Calculated properties

compound & space group & system & method & remark & result \\
\hline
parallel-plate capacitor of wurtzite-type GaN(0001) with both Ta(110) plates grounded & - & 8 cation planes thick, bcc Ta strained to fit the film, single domain & LDA on r²SCAN+rVV10 geometries & the same calculation in r2SCAN+rVV10 missed its lab check; an interface reacted; carriers spilled into the film in r2SCAN+rVV10, so barriers and fields reflect a pinned band edge, not the interface; includes any change in the interface's bonding & switching-induced shift of the electron injection barrier (P away from minus toward the electrode) -1.29 eV \\
SiC & P63mc & recoiling C atom, 4H polytype, on one of the polytype's inequivalent sites, bonded to 4 Si, 192-atom cell at 0 K, kicked along [-0.03 -0.97 1 0.8], 57° from pointing at a bonded neighbour, on a line that passes 1.6 Å from the Si atom 4.1 Å ahead, one trajectory after a recoil of 22.6 eV & r2SCAN & not checked against measurements & highest potential energy of any trajectory frame, referenced to the ideal crystal 19.57 eV \\
non-crystalline In–Ga–Zn oxide with [In]:[Ga]:[Zn] = 3:1:2 & - & O atom (bonded to 1 In, 1 Ga and 2 Zn at 1.88 to 2.32 Å), defect-free, quenched sample 4 & LAK on r²SCAN geometries & such values missed their lab check; a learned potential made the glass & NQCC C_Q for ¹⁷O -2.45 MHz \\
B-Ta$_{2}$O$_{5}$ & C2/c, #15 & rhenium replacing tantalum ($\mathrm{Re_{Ta}}$), in the growth that favours it most, with chemical potentials relative to the elements of -0.71 eV for Re and -5.53 eV for Ta & r²SCAN with HSE06 band edges & the defect may not keep this charge in a larger cell; not checked against measurements & formation energy at the VBM for charge state -4 17.09 eV \\
interstitial O$_{2}$ molecule in a-InGaZnO of composition In:Ga:Zn = 3:2:1 & - & at a site beside a void where it rests at charge 0 as a triplet O2 molecule, with O bonded to In at 2.50 Å, and O bonded to no metal & r2SCAN & a learned potential made the glass; not checked against measurements, and a related check on crystals missed; one site in one model & (0/2-) defect level below the bottom of the conduction band 0.58 eV; (0/-) defect level below the bottom of the conduction band 0.91 eV; (-/2-) defect level below the bottom of the conduction band 0.25 eV \\
amorphous TiO$_{2}$ film surface with an areal OH density of 4.1/nm² & - & tricarbonyl(trimethylenemethane)ruthenium adsorbed on a full inhibitor layer of bis(dimethylamino)dimethylsilane (bound by SiMe2(NMe2)2 + H* → SiC4H12N* + C2H7N; 2.0 per nm²), 1.46 nm² cell & HSE06-D3(BJ)//r²SCAN+rVV10 & not checked against measurements; one patch of a glass that a learned potential made & adsorption energy of the intact molecule, negative when bound -0.67 eV \\
Si$_{3}$N$_{4}$ & - & nitrogen recoil atom, β-Si3N4 structure, off the threefold axes, bonded to 3 Si, 182-atom cell at 0 K, kicked about 3° off the line of one of its bonds, towards that neighbour, 3° from pointing at a bonded neighbour, 90° from the c axis, on a line that passes 0.1 Å from the Si atom 1.7 Å ahead, one trajectory after a recoil of 46.9 eV & RPBE on r²SCAN geometries & not checked against measurements & highest potential energy of any trajectory frame, referenced to the ideal crystal 33.32 eV \\
CH3NH adsorbed on N/Ti-terminated TiN(100) & - & - & RPBE//rev-vdW-DF2 & the same calculation in rev-vdW-DF2 missed its lab check & energy of formation from CH$_{4}$(g), NH$_{3}$(g) and H$_{2}$(g) 1.17 eV \\
SiGe cluster model Ge(SiH$_{3}$)(OH)$_{2}$-SiH$_{3}$ at the first transition state of its H$_{3}$PO$_{4}$-facilitated Ge–Si hydrolysis in water & - & 3 further explicit waters, etchant at 1 mol/L, direct path with no adduct; at this point: Ge-O forms, Ge-Si breaks and H transfer & B3LYP-D4/C-PCM & - & interatomic distance r(Ge-Si) for the bond to the departing group 3.574 Å; absolute value of the imaginary frequency 52 cm-1; incipient Ge–O bond length 1.826 Å; angle between the forming bond and the leaving-group bond 164 ° \\
Si(001)-(2×1):H surface, apart from the reacting sites & - & reaction SiHCl3(g) → SiCl3* + H* (dissociative adsorption) at the two atoms of one dimer (bare Ge and bare Ge), 2.36 nm² cell & transition-state theory on RPBE//r²SCAN+rVV10 & r2SCAN+rVV10 missed its lab check on barriers & log10 of the rate in s⁻¹ per unoccupied site for gas-phase reactant at 1 Torr crossing the barrier at 400 °C -6.0; log10 of the rate in s⁻¹ per unoccupied site for gas-phase reactant at 1 Torr crossing the barrier at 600 °C -4.3; log10 of the rate in s⁻¹ per unoccupied site for gas-phase reactant at 1 Torr crossing the barrier at 800 °C -3.2; log10 of the rate in s⁻¹ per unoccupied site for gas-phase reactant at 1 Torr crossing the barrier at 1000 °C -2.4 \\
Cl at the Σ5 (210)[001] symmetric tilt grain boundary in fcc Rh & - & one solute atom per 0.81 nm² & PBEsol & the same calculation in r2SCAN missed its lab check & impurity segregation energy from substitutional solution in bulk rhodium, energetically most favourable site (negative if bound) -1.59 eV \\
diamond (C) & - & diffusion of interstitial argon, path: the lowest for long-range travel, charge 0 & r2SCAN & this method missed its lab check & lowest principal value of the migration dipole tensor, P$_{saddle}$ − ⟨P$_{ground}$⟩ with the ground state averaged over its orientations (positive when it dilates the lattice) -33.3 eV; middle eigenvalue of ΔP = P$_{saddle}$ − ⟨P$_{ground}$ state⟩, with ⟨ ⟩ the average over orientations (positive for lattice expansion) -13.5 eV; maximum eigenvalue of the elastic dipole difference P$_{saddle}$ − ⟨P$_{gs}$⟩, with ⟨ ⟩ the average over orientations (positive = expansive) 57.0 eV \\